Relaxed structures from a DFT study of these cases:
- a regular As-As bond with added F near the interface of Al2O3 on As-terminated GaAs(001)
- a regular As-As bond near the interface of Al2O3 on As-terminated GaAs(001)

They can include metastable forms and reference structures, such as a clean host or a free molecule. Learned potentials proposed many of the starting structures, and made any amorphous part.

A periodic cell (Al56As56FGa48H4O78, net moment 1 μB), relaxed in r2SCAN:
243
Lattice="11.3358 0 0 0 11.3358 0 -0.0883 -0.3394 31.3893" pbc="T T T"
As 9.612 3.451 0.023
As 1.076 6.547 0.249
As 3.638 3.55 0.266
As 7.505 7.256 0.304
As 1.081 0.526 0.397
H 0.017 5.492 0.517
As 10.256 10.07 0.495
As 4.896 10.171 0.707
As 6.581 0.621 0.898
Ga 8.557 5.26 1.366
Ga 11.208 2.486 1.528
Ga 5.389 2.691 1.733
Ga 2.687 5.306 1.657
Ga 11.293 8.152 1.723
Ga 5.898 8.196 1.846
Ga 2.844 11.085 1.86
Ga 8.574 10.934 2.021
As 7.077 3.977 3
As 4.217 6.78 3.02
As 1.278 3.871 3.09
As 9.835 6.698 3.086
As 9.943 1.17 3.245
As 1.448 9.524 3.177
As 4.175 1.194 3.303
As 7.135 9.565 3.429
Ga 5.634 5.359 4.432
Ga 8.431 2.571 4.537
Ga 11.269 5.322 4.513
Ga 2.648 2.548 4.59
Ga 2.842 8.117 4.572
Ga 0.009 10.985 4.574
Ga 8.559 8.081 4.663
Ga 5.635 11.062 4.667
As 4.117 4.006 5.874
As 7.078 1.155 6.039
As 9.876 3.923 6.008
As 1.379 6.72 5.971
As 7.006 6.732 5.999
As 4.211 9.589 6.016
As 9.937 9.579 6.034
As 1.371 1.065 6.055
Ga 5.467 2.545 7.239
Ga 11.301 2.5 7.441
Ga 2.784 5.356 7.418
Ga 8.545 5.412 7.373
Ga 0.023 8.162 7.412
Ga 5.641 8.2 7.422
Ga 8.488 11.004 7.438
Ga 2.827 11.008 7.459
As 6.702 4.271 8.507
As 4.271 1.118 8.849
As 4.19 6.806 8.843
As 9.99 0.99 8.883
As 1.41 3.896 8.852
As 9.931 6.767 8.858
As 1.437 9.538 8.863
As 7.087 9.574 8.858
F 7.426 2.812 9.466
Ga 2.829 2.486 10.28
Ga -0.006 5.309 10.255
Ga 5.568 5.458 10.329
Ga 2.813 8.172 10.328
Ga 8.508 8.16 10.285
Ga 0.041 10.894 10.304
Ga 5.707 11.024 10.269
Ga 8.808 2.123 10.648
As 1.429 1.026 11.679
As 4.27 3.914 11.692
As 9.9 3.961 11.746
As 1.411 6.687 11.712
As 7.114 6.742 11.729
As 9.904 9.532 11.75
As 4.269 9.616 11.681
As 7.112 0.941 11.877
Ga -0.026 2.433 13.047
Ga 5.735 2.556 13.125
Ga 11.292 8.055 13.123
Ga 5.705 8.217 13.082
Ga 2.866 10.999 13.147
Ga 2.837 5.293 13.16
Ga 8.453 5.32 13.266
Ga 8.533 10.877 13.311
As 4.29 1.179 14.488
As 1.401 3.76 14.454
As 4.312 6.803 14.494
As 1.408 9.481 14.457
As 9.985 1.069 14.558
As 7.061 3.88 14.704
As 9.926 6.711 14.679
As 7.046 9.481 14.677
Ga 11.251 5.02 15.916
Ga 2.857 8.172 15.921
Ga 0.144 10.954 15.918
Ga 5.683 11.124 15.922
Ga 2.831 2.481 16.004
Ga 5.505 5.31 16.033
Ga 8.564 2.411 16.098
Ga 8.559 8.184 16.172
As 1.941 6.062 17.007
As 9.603 10.125 17.152
As 3.724 10.191 17.167
As 1.878 0.604 17.397
As 3.72 4.341 17.446
As 7.056 1.021 17.548
As 10.148 3.581 17.513
As 7.055 6.667 17.527
H 5.965 2.116 17.7
H 1.465 6.311 18.421
Al 8.707 5.192 18.605
Al 10.031 9.838 19.434
Al 4.239 10.258 19.526
O 9.738 6.104 19.703
Al 6.387 7.387 19.742
O 10.893 8.324 19.967
O 5.061 8.725 20.031
O 5.309 0.29 20.1
O 8.395 10.128 20.12
O 8.187 4.325 20.157
O 2.225 7.484 20.241
O 2.567 10.306 20.184
Al 7.262 0.12 20.319
O 2.715 1.978 20.273
Al 1.469 0.564 20.443
O 5.47 3.244 20.424
Al 1.181 9.068 20.408
O 0.058 10.65 20.416
O 5.116 6.253 20.456
O 8.245 1.598 20.572
Al 4.432 1.792 20.586
O 0.248 1.957 20.617
O 0.348 4.623 20.633
Al 3.93 7.548 20.721
Al 7.235 3.065 20.826
O 2.834 4.675 20.814
Al 1.539 5.904 20.804
O 7.742 7.737 20.8
Al 9.884 4.752 20.945
Al 9.591 7.415 20.93
Al 1.524 3.259 20.96
Al 4.584 4.694 21.14
Al 9.975 1.656 21.302
Al 7.862 9.226 21.879
O 9.686 3.264 22.081
O 7.2 10.914 22.13
O 9.733 6.053 22.185
O 9.599 8.9 22.153
O 1.054 9.05 22.182
O 1.759 0.618 22.303
O 4.381 1.709 22.353
Al 10.925 10.118 22.414
O 10.133 0.395 22.505
O 1.312 6.363 22.519
O 3.749 7.717 22.453
O 7 2.91 22.6
O 1.467 3.439 22.904
O 4.843 4.541 22.853
O 4.15 10.255 22.914
Al 3.397 0.394 23.039
Al 2.056 7.905 23.042
O 6.663 8.519 23.163
Al 4.923 8.816 23.273
Al 8.559 3.061 23.433
Al 5.436 2.611 23.453
Al 1.328 1.795 23.601
Al 1.297 5.057 23.722
Al 7.5 0.222 23.765
Al 9.528 5.939 23.914
O 8.623 1.544 24.242
O 11.193 10.327 24.21
O 5.994 0.944 24.357
O 8.48 4.515 24.369
O 2.731 1.128 24.512
O 8.743 7.402 24.454
Al 10.031 0.404 24.567
O -0.058 1.796 24.632
Al 4.59 5.07 24.59
O 2.75 5.619 24.592
O 8.642 10.408 24.565
O 11.089 5.375 24.661
O 2.046 8.493 24.689
Al 6.723 7.67 24.819
O 4.924 3.329 24.945
O 4.91 8.251 24.942
O 6.273 5.94 25.013
Al 9.104 8.886 25.358
Al 0.762 9.521 25.432
Al 7.488 4.903 25.837
Al 3.471 9.012 25.825
O 4.234 10.606 25.948
Al 5.592 0.378 25.994
Al 2.836 0.561 26.212
O 7.544 8.521 26.256
O 10.71 8.75 26.315
Al -0.052 1.983 26.426
Al 2.726 6.041 26.392
O 1.897 10.358 26.416
O 10.278 0.498 26.518
O 4.15 5.057 26.485
Al 10.81 5.136 26.506
O 8.973 5.644 26.6
Al 4.717 3.399 26.724
O 4.45 1.533 26.827
O 1.687 1.904 26.802
O 6.98 0.071 26.906
O 6.548 3.832 26.943
O 10.58 3.478 26.963
O 1.132 5.615 26.966
O 3.156 7.691 26.977
Al 7.67 8.393 27.981
Al 11.083 8.69 28.149
Al 10.299 0.293 28.3
O 3.736 3.166 28.413
Al 8.817 5.676 28.382
O 7.386 6.728 28.48
Al 6.926 0.152 28.624
Al 1.719 2.375 28.553
O 10.537 5.534 28.637
O 9.356 8.604 28.616
Al 4.434 1.412 28.732
O 11.178 1.769 28.693
Al 6.809 3.578 28.718
O 1.027 7.631 28.692
O 0.186 10.344 28.696
Al 2.95 7.721 28.774
O 8.476 4.035 28.861
Al 1.032 5.748 28.915
O 5.131 -0.217 28.976
O 2.663 0.892 28.989
O 6.228 1.943 28.971
Al 10.514 3.535 29.05
O 8.753 -0.017 29.11
O 1.037 3.898 29.139
O 2.895 5.902 29.07
O 7.017 9.512 29.198
O 4.824 7.776 29.288
O 5.648 4.849 29.364
O 2.959 9.442 29.374
Al 3.895 4.5 29.625
Al 1.769 10.766 29.563
Al 6.078 6.552 29.739
Al 4.804 9.545 29.704
Al 8.7 9.691 29.995
H 6.873 0.477 30.837

A periodic cell (Al56As56FGa48H4O78, charge -1), relaxed in r2SCAN:
243
Lattice="11.3358 0 0 0 11.3358 0 -0.0883 -0.3394 31.3893" pbc="T T T"
As 9.622 3.467 0.045
As 3.646 3.517 0.242
As 1.119 6.525 0.255
As 7.546 7.31 0.284
As 0.862 0.409 0.364
H 0.054 5.47 0.501
As 10.323 10.03 0.541
As 4.852 10.15 0.732
As 6.564 0.584 0.914
Ga 8.569 5.282 1.404
Ga 11.154 2.526 1.641
Ga 2.715 5.264 1.675
Ga 5.38 2.677 1.756
Ga 0.035 8.079 1.795
Ga 5.901 8.169 1.863
Ga 2.741 11.021 1.875
Ga 8.576 10.936 2.089
As 7.074 3.967 3.003
As 4.238 6.735 3.037
As 1.329 3.86 3.14
As 9.843 6.698 3.1
As 1.439 9.482 3.243
As 4.105 1.162 3.266
As 9.933 1.162 3.303
As 7.135 9.523 3.442
Ga 5.647 5.324 4.503
Ga 11.293 5.328 4.532
Ga 8.415 2.579 4.625
Ga 2.871 8.07 4.618
Ga 0.002 10.967 4.643
Ga 5.58 11.024 4.645
Ga 2.705 2.541 4.689
Ga 8.546 8.041 4.723
As 7.008 1.083 5.998
As 4.223 3.944 6.005
As 9.904 3.984 5.985
As 1.403 6.691 5.999
As 4.207 9.552 6.036
As 1.363 1.058 6.091
As 7.028 6.675 6.053
As 9.93 9.545 6.066
Ga 5.649 2.522 7.443
Ga 8.478 11.027 7.443
F 8.51 2.47 7.455
Ga 11.207 2.474 7.457
Ga 2.803 5.311 7.465
Ga 8.45 5.261 7.483
Ga 0.013 8.119 7.451
Ga 5.641 8.149 7.454
Ga 2.8 10.971 7.486
As 9.927 0.995 8.949
As 4.232 1.083 8.865
As 1.368 3.871 8.862
As 6.997 3.928 8.941
As 4.21 6.749 8.884
As 9.888 6.729 8.858
As 1.403 9.521 8.894
As 7.067 9.567 8.863
Ga 2.797 2.472 10.295
Ga 8.457 2.463 10.264
Ga 11.287 5.297 10.277
Ga 5.618 5.353 10.319
Ga 2.807 8.136 10.322
Ga 8.479 8.138 10.288
Ga -0.019 10.904 10.324
Ga 5.661 11.007 10.282
As 1.399 1.01 11.698
As 7.082 1.056 11.748
As 4.206 3.929 11.716
As 9.829 3.922 11.707
As 1.374 6.687 11.718
As 7.071 6.735 11.746
As 4.234 9.595 11.695
As 9.865 9.523 11.758
Ga 11.243 2.432 13.006
Ga 5.678 2.549 13.097
Ga 11.252 8.052 13.126
Ga 5.675 8.21 13.088
Ga 2.779 5.29 13.171
Ga 8.444 5.311 13.234
Ga 2.839 10.991 13.153
Ga 8.479 10.962 13.207
As 9.94 1.077 14.544
As 4.261 1.176 14.5
As 1.338 3.748 14.451
As 4.274 6.796 14.506
As 1.374 9.474 14.467
As 7.025 9.532 14.629
As 7.026 3.872 14.686
As 9.898 6.698 14.684
Ga 11.214 5.01 15.927
Ga 2.818 8.159 15.929
Ga 0.103 10.962 15.9
Ga 5.654 11.119 15.921
Ga 2.789 2.479 15.994
Ga 5.475 5.292 16.021
Ga 8.526 2.418 16.085
Ga 8.528 8.208 16.119
As 1.909 6.04 17.032
As 9.573 10.129 17.146
As 3.69 10.184 17.164
As 1.839 0.598 17.406
As 3.695 4.323 17.447
As 10.107 3.571 17.527
As 7.037 6.679 17.506
As 7.036 1.006 17.563
H 5.938 2.09 17.748
H 1.424 6.254 18.456
Al 8.69 5.21 18.592
Al 10.042 9.837 19.409
Al 4.241 10.26 19.504
O 9.735 6.114 19.689
Al 6.399 7.392 19.722
O 10.907 8.327 19.964
O 5.074 8.735 20.027
O 5.302 0.29 20.096
O 8.415 10.135 20.124
O 8.175 4.351 20.166
O 2.241 7.5 20.236
O 2.577 10.312 20.187
Al 7.272 0.133 20.259
O 2.724 1.993 20.265
Al 1.476 0.574 20.395
O 5.475 3.248 20.422
Al 1.195 9.076 20.396
O 0.062 10.653 20.413
O 5.13 6.258 20.454
O 8.255 1.609 20.561
Al 4.439 1.796 20.571
O 0.256 1.965 20.604
O 0.353 4.633 20.623
Al 3.946 7.554 20.708
Al 7.24 3.071 20.816
O 2.84 4.686 20.806
Al 1.545 5.915 20.771
O 7.749 7.748 20.792
Al 1.531 3.27 20.938
Al 9.885 4.761 20.922
Al 9.596 7.423 20.918
Al 4.59 4.699 21.13
Al 9.982 1.665 21.282
Al 7.876 9.248 21.852
O 9.695 3.273 22.068
O 7.203 10.929 22.108
O 9.741 6.059 22.173
O 9.609 8.907 22.151
O 1.067 9.057 22.172
O 1.767 0.622 22.279
O 4.394 1.702 22.344
O 3.768 7.717 22.443
Al 10.937 10.13 22.383
O 10.142 0.409 22.495
O 1.327 6.369 22.499
O 7.006 2.91 22.594
O 4.847 4.537 22.848
O 1.48 3.445 22.886
Al 3.398 0.391 23.015
Al 2.073 7.91 23.017
O 4.145 10.246 22.95
O 6.684 8.53 23.161
Al 4.943 8.812 23.264
Al 5.445 2.605 23.445
Al 8.568 3.066 23.418
Al 1.342 1.799 23.569
Al 7.512 0.229 23.741
Al 1.31 5.062 23.696
Al 9.538 5.939 23.897
O 8.635 1.552 24.231
O 11.209 10.339 24.188
O 6.013 0.941 24.363
O 8.493 4.515 24.365
Al 10.046 0.414 24.535
O 2.741 1.131 24.494
O 8.751 7.396 24.451
O -0.037 1.805 24.609
Al 4.601 5.063 24.583
O 11.102 5.376 24.645
O 2.758 5.61 24.583
O 8.656 10.418 24.553
O 2.06 8.484 24.671
Al 6.742 7.669 24.812
O 4.941 3.322 24.943
O 4.929 8.24 24.934
O 6.288 5.936 25.014
Al 9.116 8.893 25.334
Al 0.78 9.523 25.398
Al 7.502 4.898 25.837
Al 3.488 9.005 25.804
O 4.254 10.597 25.947
Al 5.615 0.369 25.999
Al 2.858 0.551 26.185
O 7.568 8.528 26.254
O 10.727 8.75 26.284
Al -0.023 1.99 26.394
Al 2.733 6.034 26.379
O 1.914 10.352 26.391
O 10.3 0.514 26.497
O 4.156 5.047 26.478
Al 10.823 5.127 26.485
O 8.992 5.633 26.602
Al 4.728 3.389 26.721
O 4.461 1.519 26.833
O 1.708 1.88 26.809
O 6.993 0.064 26.929
O 10.607 3.472 26.948
O 6.558 3.831 26.95
O 1.139 5.615 26.959
O 3.169 7.685 26.96
Al 7.704 8.406 27.981
Al 11.111 8.684 28.106
Al 10.326 0.314 28.271
O 3.752 3.159 28.406
Al 8.833 5.668 28.385
O 7.409 6.738 28.466
Al 6.94 0.137 28.648
Al 1.728 2.368 28.558
O 9.399 8.601 28.609
Al 4.442 1.403 28.75
O 11.2 1.776 28.706
Al 6.816 3.575 28.728
O 10.55 5.522 28.656
O 1.042 7.625 28.674
O 0.194 10.342 28.65
Al 2.963 7.712 28.755
O 8.483 4.03 28.866
Al 1.046 5.745 28.912
O 5.137 -0.235 28.986
O 6.236 1.936 28.982
O 8.801 0.008 29.109
O 2.658 0.89 29.05
Al 10.538 3.538 29.081
O 1.06 3.899 29.137
O 2.914 5.9 29.059
O 7.099 9.537 29.213
O 4.84 7.794 29.278
O 5.662 4.863 29.374
O 2.942 9.434 29.363
Al 3.907 4.492 29.625
Al 1.747 10.747 29.555
Al 6.104 6.573 29.73
Al 4.757 9.551 29.736
Al 8.789 9.72 29.963
H 6.86 0.405 30.844

A periodic cell (Al56As56FGa48H4O78, charge -1), relaxed in r2SCAN:
243
Lattice="11.3358 0 0 0 11.3358 0 -0.0883 -0.3394 31.3893" pbc="T T T"
As 9.63 3.469 0.035
As 3.641 3.518 0.249
As 1.122 6.524 0.258
As 7.546 7.316 0.298
As 0.879 0.405 0.373
H 0.055 5.471 0.499
As 10.336 10.022 0.541
As 4.86 10.154 0.731
As 6.572 0.586 0.913
Ga 8.582 5.283 1.397
Ga 11.163 2.526 1.627
Ga 2.712 5.265 1.685
Ga 5.378 2.674 1.754
Ga 0.044 8.071 1.806
Ga 5.899 8.18 1.876
Ga 2.762 11.018 1.891
Ga 8.585 10.931 2.078
As 7.07 3.976 2.986
As 4.239 6.737 3.04
As 1.328 3.847 3.145
As 9.844 6.686 3.107
As 1.444 9.484 3.249
As 4.127 1.167 3.287
As 9.942 1.157 3.284
As 7.149 9.535 3.45
Ga 5.665 5.341 4.502
Ga 11.277 5.298 4.543
Ga 8.411 2.573 4.558
Ga 2.869 8.068 4.624
Ga 0.023 10.99 4.648
Ga 2.696 2.524 4.702
Ga 8.539 8.026 4.726
Ga 5.613 11.039 4.674
As 7.062 1.122 6.034
As 4.235 3.946 5.974
As 9.85 3.933 5.971
As 1.398 6.676 6.008
As 9.942 9.544 6.032
As 4.215 9.561 6.042
As 1.338 1.085 6.12
As 7.042 6.659 6.067
Ga 5.607 2.522 7.437
Ga 0.025 8.148 7.444
Ga 5.652 8.145 7.444
Ga 8.484 10.961 7.43
Ga 2.852 5.32 7.456
Ga 8.509 5.256 7.538
Ga 2.795 10.987 7.472
Ga 11.192 2.566 7.554
As 9.874 0.984 8.894
As 4.244 1.065 8.863
As 1.476 3.885 8.865
As 6.984 3.897 8.894
F 9.932 3.888 8.889
As 4.225 6.766 8.883
As 9.892 6.81 8.853
As 1.416 9.535 8.888
As 7.053 9.57 8.862
Ga 11.193 5.203 10.179
Ga 2.844 2.473 10.301
Ga 8.517 2.534 10.252
Ga 5.623 5.341 10.301
Ga 2.791 8.124 10.342
Ga 8.481 8.172 10.293
Ga 11.298 10.913 10.292
Ga 5.676 11.018 10.297
As 1.384 1.028 11.67
As 7.107 1.08 11.73
As 4.232 3.931 11.727
As 1.336 6.648 11.673
As 7.086 6.725 11.73
As 4.235 9.597 11.687
As 9.825 3.936 11.793
As 9.868 9.545 11.76
Ga 11.251 2.433 13.034
Ga 5.701 2.543 13.103
Ga 2.772 5.313 13.146
Ga 11.273 8.046 13.1
Ga 5.677 8.203 13.074
Ga 2.827 10.997 13.132
Ga 8.475 10.982 13.204
Ga 8.438 5.323 13.277
As 4.257 1.179 14.489
As 1.358 3.758 14.452
As 4.278 6.795 14.499
As 1.375 9.477 14.457
As 9.946 1.072 14.556
As 7.03 9.53 14.616
As 7.022 3.873 14.708
As 9.907 6.723 14.688
Ga 11.22 5.019 15.918
Ga 2.822 8.163 15.915
Ga 0.108 10.958 15.903
Ga 5.651 11.114 15.906
Ga 2.799 2.486 15.998
Ga 5.469 5.295 16.029
Ga 8.535 2.421 16.094
Ga 8.532 8.22 16.122
As 1.911 6.05 17.03
As 9.577 10.135 17.153
As 3.693 10.183 17.161
As 1.845 0.599 17.405
As 10.117 3.582 17.526
As 3.693 4.332 17.457
As 7.04 6.686 17.506
As 7.039 0.997 17.557
H 5.94 2.079 17.749
H 1.42 6.274 18.451
Al 8.693 5.216 18.59
Al 10.045 9.838 19.412
Al 4.244 10.262 19.5
O 9.737 6.119 19.691
Al 6.404 7.396 19.723
O 10.912 8.329 19.969
O 5.078 8.738 20.029
O 5.303 0.291 20.095
O 8.419 10.137 20.127
O 8.179 4.353 20.164
O 2.246 7.504 20.238
O 2.581 10.315 20.188
Al 7.274 0.135 20.254
O 2.727 1.997 20.265
Al 1.48 0.577 20.392
O 5.478 3.25 20.422
Al 1.2 9.079 20.398
O 0.065 10.656 20.417
O 5.135 6.26 20.456
O 8.259 1.61 20.559
Al 4.441 1.797 20.57
O 0.26 1.968 20.603
O 0.356 4.636 20.622
Al 3.951 7.556 20.709
Al 7.244 3.073 20.814
O 2.843 4.69 20.808
Al 1.548 5.92 20.77
O 7.752 7.751 20.796
Al 1.534 3.273 20.936
Al 9.888 4.763 20.92
Al 9.599 7.425 20.921
Al 4.594 4.701 21.128
Al 9.986 1.667 21.279
Al 7.88 9.253 21.852
O 9.699 3.275 22.067
O 7.205 10.932 22.108
O 9.745 6.06 22.173
O 9.613 8.911 22.153
O 1.072 9.061 22.175
O 1.769 0.624 22.278
O 4.398 1.702 22.343
O 3.773 7.719 22.445
Al 10.942 10.134 22.382
O 10.146 0.413 22.497
O 1.329 6.373 22.499
O 7.011 2.911 22.593
O 4.851 4.536 22.847
O 1.482 3.447 22.886
Al 3.4 0.393 23.014
Al 2.078 7.913 23.017
O 4.143 10.247 22.959
O 6.689 8.535 23.164
Al 4.947 8.815 23.265
Al 5.448 2.608 23.443
Al 8.572 3.068 23.416
Al 1.344 1.802 23.568
Al 7.515 0.232 23.739
Al 1.313 5.065 23.694
Al 9.542 5.941 23.897
O 8.638 1.555 24.232
O 11.212 10.342 24.188
O 6.017 0.944 24.364
O 8.497 4.516 24.365
Al 10.05 0.417 24.533
O 2.743 1.134 24.493
O 8.755 7.397 24.453
O -0.033 1.809 24.611
Al 4.605 5.065 24.581
O 11.105 5.378 24.646
O 2.763 5.613 24.581
O 8.659 10.422 24.554
O 2.064 8.484 24.674
Al 6.747 7.671 24.813
O 4.947 3.325 24.943
O 4.933 8.242 24.936
O 6.291 5.938 25.014
Al 9.121 8.896 25.333
Al 0.784 9.525 25.397
Al 7.505 4.899 25.835
Al 3.493 9.008 25.804
Al 5.62 0.372 25.999
O 4.259 10.6 25.951
Al 2.862 0.554 26.184
O 7.573 8.53 26.256
O 10.732 8.752 26.285
Al -0.018 1.991 26.396
Al 2.737 6.038 26.374
O 1.917 10.355 26.391
O 10.304 0.517 26.499
O 4.158 5.05 26.478
Al 10.828 5.13 26.485
O 8.995 5.634 26.603
Al 4.732 3.393 26.72
O 4.466 1.522 26.833
O 1.714 1.884 26.81
O 6.997 0.066 26.931
O 10.613 3.476 26.954
O 6.56 3.836 26.952
O 1.145 5.618 26.959
O 3.174 7.688 26.962
Al 7.709 8.409 27.983
Al 11.117 8.687 28.107
Al 10.332 0.315 28.272
O 3.76 3.163 28.41
Al 8.837 5.67 28.384
O 7.417 6.742 28.475
Al 6.946 0.141 28.649
Al 1.733 2.369 28.559
O 9.405 8.604 28.61
Al 4.448 1.406 28.747
O 11.208 1.776 28.706
Al 6.819 3.579 28.729
O 10.555 5.526 28.653
O 1.048 7.628 28.676
O 0.2 10.344 28.654
Al 2.969 7.715 28.756
O 8.487 4.034 28.866
Al 1.052 5.747 28.91
O 5.144 -0.232 28.988
O 6.241 1.939 28.984
O 8.806 0.011 29.111
O 2.665 0.893 29.052
Al 10.544 3.541 29.071
O 1.066 3.902 29.135
O 2.919 5.903 29.067
O 7.104 9.539 29.217
O 4.846 7.796 29.28
O 5.667 4.866 29.383
O 2.95 9.436 29.365
Al 3.911 4.494 29.63
Al 1.754 10.749 29.556
Al 6.109 6.576 29.736
Al 4.766 9.553 29.735
Al 8.796 9.723 29.964
H 6.859 0.411 30.842

A periodic cell (Al56As56FGa48H4O78, net moment 1 μB), relaxed in r2SCAN:
243
Lattice="11.3358 0 0 0 11.3358 0 -0.0883 -0.3394 31.3893" pbc="T T T"
As 9.626 3.463 0.032
As 3.638 3.511 0.254
As 1.115 6.516 0.259
As 7.548 7.316 0.299
As 0.878 0.405 0.375
H 0.049 5.463 0.506
As 10.336 10.021 0.545
As 4.86 10.154 0.733
As 6.573 0.585 0.913
Ga 8.584 5.281 1.391
Ga 11.161 2.522 1.62
Ga 2.708 5.262 1.682
Ga 5.383 2.673 1.751
Ga 0.042 8.068 1.803
Ga 5.9 8.18 1.874
Ga 2.763 11.017 1.886
Ga 8.585 10.931 2.076
As 7.074 3.973 2.985
As 4.237 6.735 3.034
As 1.323 3.845 3.142
As 9.845 6.679 3.105
As 1.446 9.48 3.242
As 4.129 1.164 3.282
As 9.942 1.157 3.284
As 7.149 9.535 3.448
Ga 5.662 5.336 4.488
Ga 11.274 5.29 4.542
Ga 8.415 2.574 4.558
Ga 2.869 8.064 4.615
Ga 0.021 10.98 4.632
Ga 2.701 2.526 4.687
Ga 8.542 8.025 4.714
Ga 5.613 11.038 4.666
As 7.062 1.12 6.027
As 4.234 3.945 5.967
As 9.852 3.929 5.986
As 1.397 6.675 6
As 7.036 6.663 6.049
As 9.945 9.538 6.025
As 4.216 9.557 6.033
As 1.353 1.069 6.097
Ga 5.605 2.519 7.423
Ga 2.848 5.318 7.443
Ga 0.027 8.143 7.435
Ga 5.649 8.144 7.432
Ga 8.485 10.959 7.411
Ga 11.224 2.53 7.511
Ga 8.489 5.272 7.515
Ga 2.8 10.979 7.464
As 1.47 3.878 8.845
As 9.888 6.803 8.842
As 7.054 9.569 8.847
As 9.881 0.983 8.87
As 4.242 1.065 8.855
As 6.979 3.901 8.878
As 4.221 6.763 8.871
As 1.418 9.532 8.882
F 9.919 3.885 8.952
Ga 8.543 2.555 10.213
Ga 11.165 5.168 10.157
Ga 2.84 2.478 10.284
Ga 5.617 5.34 10.285
Ga 2.791 8.119 10.332
Ga 8.477 8.168 10.272
Ga 11.299 10.916 10.271
Ga 5.684 11.02 10.277
As 1.386 1.027 11.656
As 7.115 1.092 11.704
As 4.228 3.932 11.715
As 1.329 6.637 11.652
As 7.086 6.718 11.714
As 9.867 9.545 11.737
As 4.251 9.593 11.672
As 9.824 3.911 11.816
Ga 11.268 2.416 13.046
Ga 5.704 2.543 13.08
Ga 2.768 5.317 13.127
Ga 11.269 8.049 13.07
Ga 5.679 8.188 13.062
Ga 2.85 11.007 13.096
Ga 8.471 10.976 13.166
Ga 8.42 5.308 13.257
As 1.355 3.769 14.446
As 1.399 9.48 14.406
As 4.251 1.194 14.471
As 4.273 6.798 14.489
As 9.907 1.063 14.559
As 9.9 6.711 14.647
As 7.014 9.563 14.603
As 7.007 3.877 14.7
Ga 0.186 11.032 15.823
Ga 11.213 5.028 15.911
Ga 2.824 8.177 15.901
Ga 5.626 11.136 15.901
Ga 2.801 2.509 15.983
Ga 5.449 5.294 16.02
Ga 8.443 8.146 16.047
Ga 8.529 2.449 16.086
As 1.9 6.071 17.016
As 9.959 9.725 17.102
As 3.69 10.194 17.163
As 1.857 0.621 17.396
As 7.076 0.969 17.527
As 10.118 3.588 17.52
As 3.673 4.352 17.458
As 7.022 6.671 17.515
H 6.046 2.073 17.784
H 1.416 6.31 18.434
Al 8.696 5.217 18.6
Al 10.052 9.854 19.458
Al 4.246 10.274 19.51
O 9.733 6.127 19.698
Al 6.394 7.409 19.732
O 10.91 8.337 19.986
O 5.07 8.744 20.028
O 5.319 0.304 20.091
O 8.424 10.163 20.071
O 8.179 4.356 20.166
O 2.24 7.507 20.243
O 2.581 10.328 20.189
Al 7.275 0.135 20.288
O 2.727 1.998 20.271
Al 1.482 0.586 20.428
O 5.476 3.258 20.424
Al 1.204 9.086 20.409
O 0.072 10.668 20.407
O 5.132 6.269 20.462
O 8.251 1.617 20.56
Al 4.442 1.804 20.584
O 0.258 1.975 20.613
O 0.352 4.643 20.629
Al 3.945 7.564 20.72
Al 7.242 3.082 20.826
O 2.841 4.696 20.817
Al 1.546 5.924 20.79
O 7.748 7.771 20.795
Al 9.885 4.771 20.935
Al 9.596 7.43 20.931
Al 1.532 3.281 20.952
Al 4.592 4.709 21.142
Al 9.983 1.675 21.292
Al 7.865 9.232 21.897
O 9.691 3.281 22.074
O 9.606 8.925 22.148
O 7.221 10.921 22.11
O 9.735 6.069 22.183
O 1.068 9.07 22.183
O 1.77 0.629 22.294
O 4.397 1.709 22.352
Al 10.939 10.137 22.412
O 10.146 0.413 22.497
O 1.32 6.379 22.512
O 3.763 7.725 22.454
O 7.009 2.912 22.6
O 1.479 3.452 22.896
O 4.852 4.542 22.856
O 4.161 10.258 22.928
Al 3.405 0.397 23.03
Al 2.069 7.917 23.035
O 6.676 8.53 23.177
Al 4.934 8.819 23.281
Al 8.569 3.072 23.429
Al 5.448 2.611 23.455
Al 1.345 1.809 23.589
Al 1.307 5.07 23.713
Al 7.518 0.232 23.751
Al 9.536 5.946 23.913
O 8.639 1.555 24.236
O 11.211 10.348 24.206
O 6.016 0.943 24.364
O 8.488 4.522 24.372
O 2.746 1.137 24.505
O 8.751 7.409 24.457
Al 10.048 0.422 24.562
O -0.035 1.812 24.627
Al 4.601 5.067 24.594
O 2.761 5.621 24.589
O 8.657 10.418 24.559
O 11.099 5.383 24.657
O 2.059 8.497 24.684
Al 6.734 7.673 24.834
O 4.923 8.249 24.948
O 4.944 3.327 24.951
O 6.285 5.942 25.025
Al 9.114 8.896 25.354
Al 0.78 9.531 25.42
Al 7.499 4.902 25.847
Al 3.484 9.015 25.825
O 4.257 10.605 25.945
Al 5.619 0.375 26.005
Al 2.864 0.56 26.198
O 7.565 8.532 26.268
O 10.726 8.755 26.299
Al -0.02 1.993 26.418
Al 2.736 6.04 26.387
O 1.922 10.357 26.408
O 10.3 0.514 26.506
O 4.155 5.05 26.485
Al 10.823 5.137 26.503
O 8.987 5.641 26.606
Al 4.729 3.393 26.731
O 4.466 1.524 26.841
O 1.715 1.89 26.815
O 7 0.069 26.933
O 10.603 3.479 26.961
O 6.556 3.835 26.961
O 1.144 5.618 26.966
O 3.169 7.689 26.974
Al 7.701 8.407 27.996
Al 11.111 8.682 28.124
Al 10.328 0.31 28.281
O 3.751 3.161 28.418
Al 8.832 5.674 28.39
O 7.407 6.739 28.48
Al 1.742 2.376 28.564
O 10.553 5.531 28.646
O 9.397 8.6 28.622
Al 6.945 0.143 28.653
O 11.206 1.775 28.695
Al 6.818 3.578 28.738
O 1.045 7.626 28.688
O 0.196 10.341 28.662
Al 4.447 1.405 28.757
Al 2.966 7.714 28.769
O 8.486 4.036 28.87
Al 1.05 5.746 28.918
O 5.142 -0.233 28.987
O 6.239 1.938 28.991
O 8.802 0.007 29.118
O 2.663 0.892 29.054
Al 10.539 3.539 29.066
O 1.059 3.901 29.14
O 2.916 5.901 29.073
O 7.096 9.538 29.227
O 4.843 7.793 29.288
O 5.664 4.862 29.392
O 2.95 9.436 29.371
Al 3.908 4.493 29.638
Al 1.754 10.749 29.557
Al 6.104 6.573 29.743
Al 4.768 9.552 29.737
Al 8.788 9.72 29.975
H 6.859 0.413 30.843
